With HSE06 on r2SCAN geometries, we obtain for an In atom (bonded to 5 O; 2.68 Å from the defect) at interstitial H (charge -1; as a hydroxyl; nearest metals Zn at 2.6 Å, In at 2.7 Å, Ga at 2.7 Å, Zn at 2.8 Å and Ga at 2.9 Å) in low-density non-crystalline InGaZnO4 (mass density 4.75 g/cm³) (remark: such values missed their lab check, which had only other elements; a learned potential made the glass; metals trap two of the electrons, and in HSE06 such forms are almost never as stable as charge +1; includes a lasting rearrangement of the glass) an indium-115 quadrupolar coupling C_Q of 134 MHz.

Calculations on an In atom (bonded to 5 O; to 6 O without the defect; 2.61 Å from the defect) at an O vacancy (charge 0; the missing O was bonded to 2 In and 3 Zn; nearest metals Zn at 1.7 Å, In at 2.0 Å, Zn at 2.2 Å, Zn at 2.6 Å and In at 2.6 Å) in amorphous In-Zn oxide (In:Zn = 1:1) with LAK on r2SCAN geometries (remark: such values missed their lab check, which had only other elements; a learned potential made the glass) yield an indium-115 quadrupolar coupling C_Q of 147 MHz.

With r2SCAN with semicore states, we obtain for an In atom (bonded to 5 O at 2.08 to 2.31 Å) in amorphous In-Ga oxide (In:Ga = 3:1) (defect-free, quenched sample 3) (remark: such values missed their lab check, which had only other elements; a learned potential made the glass) an indium-115 quadrupolar coupling C_Q of -327 MHz.

With HSE06 on r2SCAN geometries, we obtain for an In atom (bonded to 5 O; to 6 O without the defect; 2.58 Å from the defect) at interstitial H (charge -1; as a hydroxyl; nearest metals Zn at 2.4 Å, In at 2.6 Å, In at 2.6 Å, In at 3.0 Å and In at 3.0 Å) in a-InGaZnO (In:Ga:Zn = 4:2:3) (remark: such values missed their lab check, which had only other elements; a learned potential made the glass; it may ionize in a larger cell; metals trap two of the electrons, and in HSE06 such forms are almost never as stable as charge +1; includes a lasting rearrangement of the glass) an indium-115 quadrupolar coupling C_Q of 184 MHz.

Calculations on an In atom (bonded to 5 O; 2.48 Å from the defect) at an O vacancy (charge 0; the missing O was bonded to 2 In, 1 Ga and 1 Zn; nearest metals In at 1.4 Å, Ga at 1.6 Å, In at 2.5 Å, Zn at 2.6 Å and Ga at 3.7 Å) in a-InGaZnO (In:Ga:Zn = 1:3:2) with r2SCAN (remark: such values missed their lab check, which had only other elements; a learned potential made the glass) yield an indium-115 quadrupolar coupling C_Q of 407 MHz and an asymmetry parameter η of the electric field gradient tensor of 0.85.

Calculations on an In atom (bonded to 5 O; 3.13 Å from the defect) at an O vacancy holding one H (charge -1; as H on metal; the missing O was bonded to 3 In and 1 Ga; nearest metals Ga at 1.7 Å, In at 2.4 Å, In at 2.6 Å, In at 2.9 Å and In at 3.4 Å) in amorphous In-Ga-Zn oxide (In:Ga:Zn = 3:1:1) with HSE06 on r2SCAN geometries (remark: such values missed their lab check, which had only other elements; a learned potential made the glass; it may ionize in a larger cell; metals trap two of the electrons, and in HSE06 such forms are almost never as stable as charge +1; includes a lasting rearrangement of the glass) yield an indium-115 quadrupolar coupling C_Q of 189 MHz.

Calculations on an In atom (bonded to 6 O at 2.10 to 2.38 Å) in amorphous In2O3 (a-In2O3) (defect-free, quenched sample 4) with r2SCAN (remark: such values missed their lab check, which had only other elements; a learned potential made the glass; the sign means little, as η is near 1) yield an indium-115 quadrupolar coupling C_Q of -146 MHz and an asymmetry parameter η of the electric field gradient tensor of 0.99.

Calculations on an In atom (with a share of the trapped electrons; neighbours O at 2.15, 2.16, 2.30, 2.37 and 2.48 Å; nearest metal In at 2.82 Å; 2.36 Å from the defect) at interstitial H (charge -1; as a hydroxyl; nearest metals In at 2.4 Å, Zn at 2.5 Å, In at 2.5 Å, In at 2.8 Å and In at 2.9 Å) in a-InGaZnO (In:Ga:Zn = 4:1:1) with LAK on r2SCAN geometries (remark: such values missed their lab check, which had only other elements; a learned potential made the glass; metals trap two of the electrons, and in HSE06 such forms are almost never as stable as charge +1; includes a lasting rearrangement of the glass) yield an indium-115 quadrupolar coupling C_Q of -283 MHz and an asymmetry parameter η of the electric field gradient tensor of 0.70.

With r2SCAN, we obtain for an In atom (bonded to 6 O at 2.09 to 2.37 Å) in a-InZnO (In:Zn = 5:1) (defect-free, quenched sample 2) (remark: such values missed their lab check, which had only other elements; a learned potential made the glass) an indium-115 quadrupolar coupling C_Q of -227 MHz and an asymmetry parameter η of the electric field gradient tensor of 0.03.

With LAK on r2SCAN geometries, we obtain for an In atom (bonded to 5 O and 1 H; to 6 O without the defect; 2.00 Å from the defect) at an O vacancy holding one H (charge -1; as H on metal; the missing O was bonded to 3 In and 1 Ga; nearest metals In at 1.7 Å, Ga at 2.2 Å, In at 2.2 Å, Ga at 2.5 Å and Ga at 3.5 Å) in a-InGaO (In:Ga = 2:1) (remark: such values missed their lab check, which had only other elements; a learned potential made the glass; metals trap two of the electrons, and in HSE06 such forms are almost never as stable as charge +1) an indium-115 quadrupolar coupling C_Q of 258 MHz.

With HSE06 on r2SCAN geometries, we obtain for an In atom (bonded to 5 O; 2.53 Å from the defect) at interstitial H (charge -1; as a hydroxyl; nearest metals In at 2.4 Å, In at 2.5 Å, In at 2.5 Å, In at 2.6 Å and In at 3.1 Å) in a-InGaZnO (In:Ga:Zn = 10:1:1) (remark: such values missed their lab check, which had only other elements; a learned potential made the glass; it may ionize in a larger cell; metals trap two of the electrons, and in HSE06 such forms are almost never as stable as charge +1; includes a lasting rearrangement of the glass) an indium-115 quadrupolar coupling C_Q of 346 MHz.

Calculations on an In atom (bonded to 5 O at 2.13 to 2.18 Å) in a-InGaZnO (In:Ga:Zn = 2:1:3) (defect-free, quenched sample 1) with HSE06 on r2SCAN geometries (remark: such values missed their lab check, which had only other elements; a learned potential made the glass) yield an indium-115 quadrupolar coupling C_Q of 183 MHz.

With LAK on r2SCAN geometries, we obtain for an In atom (bonded to 5 O; 3.85 Å from the defect) at interstitial H (charge -1; as a hydroxyl; nearest metals Ga at 2.3 Å, Ga at 2.4 Å, Ga at 2.5 Å, In at 2.5 Å and In at 2.8 Å) in a-InGaZnO (In:Ga:Zn = 2:3:1) (remark: such values missed their lab check, which had only other elements; a learned potential made the glass; it may ionize in a larger cell; metals trap two of the electrons, and in HSE06 such forms are almost never as stable as charge +1) an indium-115 quadrupolar coupling C_Q of -178 MHz.

Calculations on an In atom (bonded to 6 O; 3.82 Å from the defect) at interstitial H (charge -1; as a hydroxyl; nearest metals Zn at 2.5 Å, Ga at 2.5 Å, In at 2.7 Å, In at 2.8 Å and Ga at 3.0 Å) in a-InGaZnO (In:Ga:Zn = 3:2:1) with HSE06 on r2SCAN geometries (remark: such values missed their lab check, which had only other elements; a learned potential made the glass; metals trap two of the electrons, and in HSE06 such forms are almost never as stable as charge +1) yield an indium-115 quadrupolar coupling C_Q of 183 MHz.

With LAK on r2SCAN geometries, we obtain for an In atom (bonded to 5 O; to 6 O without the defect; 2.06 Å from the defect) at an O vacancy (charge +2; the missing O was bonded to 1 In and 2 Ga; nearest metals In at 2.1 Å, Ga at 2.2 Å, Ga at 2.3 Å, Ga at 2.7 Å and Ga at 3.2 Å) in a-InGaO (In:Ga = 1:1) (remark: such values missed their lab check, which had only other elements; a learned potential made the glass; includes a lasting rearrangement of the glass) an indium-115 quadrupolar coupling C_Q of 313 MHz.

Calculations on an In atom (with a share of the trapped electrons; neighbours O at 2.11, 2.20, 2.28 and 2.28 Å; nearest metal In at 2.91 Å; 2.24 Å from the defect) at an O vacancy (charge 0; the missing O was bonded to 4 In; nearest metals In at 1.9 Å, In at 2.2 Å, In at 2.6 Å, In at 2.7 Å and Zn at 3.2 Å) in a-InGaZnO (In:Ga:Zn = 2:1:1) with r2SCAN (remark: such values missed their lab check, which had only other elements; a learned potential made the glass) yield an indium-115 quadrupolar coupling C_Q of -186 MHz and an asymmetry parameter η of the electric field gradient tensor of 0.39.

Calculations on an In atom (neighbours O at 2.06, 2.12, 2.17, 2.20 and 2.25 Å; nearest metal Zn at 3.04 Å; 2.66 Å from the defect) at interstitial H (charge +1; as a hydroxyl; nearest metals Zn at 2.4 Å, In at 2.7 Å, In at 2.7 Å, In at 2.7 Å and Ga at 3.4 Å) in amorphous In-Ga-Zn oxide (In:Ga:Zn = 3:1:2) with LAK on r2SCAN geometries (remark: such values missed their lab check, which had only other elements; a learned potential made the glass) yield an indium-115 quadrupolar coupling C_Q of -297 MHz and an asymmetry parameter η of the electric field gradient tensor of 0.73.

With HSE06 on r2SCAN geometries, we obtain for an In atom (bonded to 5 O; 2.90 Å from the defect) at an O vacancy holding one H (charge -1; as H on metal; the missing O was bonded to 1 In and 2 Ga; nearest metals Ga at 1.9 Å, In at 2.5 Å, Ga at 2.7 Å, In at 3.0 Å and In at 3.6 Å) in amorphous In-Ga-Zn oxide (In:Ga:Zn = 1:2:1) (remark: such values missed their lab check, which had only other elements; a learned potential made the glass; metals trap two of the electrons, and in HSE06 such forms are almost never as stable as charge +1; includes a lasting rearrangement of the glass; the sign means little, as η is near 1) an indium-115 quadrupolar coupling C_Q of -159 MHz.

With r2SCAN with semicore states, we obtain for an In atom (bonded to 5 O at 2.10 to 2.15 Å) in a-InGaZnO (In:Ga:Zn = 5:1:3) (defect-free, quenched sample 1) (remark: such values missed their lab check, which had only other elements; a learned potential made the glass) an indium-115 quadrupolar coupling C_Q of -162 MHz.

Calculations on an In atom (bonded to 4 O; 3.88 Å from the defect) at an O vacancy holding one H (charge +1; as H on metal; the missing O was bonded to 1 In, 1 Ga and 1 Zn; nearest metals Ga at 1.8 Å, Zn at 2.0 Å, In at 2.5 Å, Zn at 3.3 Å and In at 3.8 Å) in a-InGaZnO (In:Ga:Zn = 5:1:6) with HSE06 on r2SCAN geometries (remark: such values missed their lab check, which had only other elements; a learned potential made the glass) yield an indium-115 quadrupolar coupling C_Q of 290 MHz.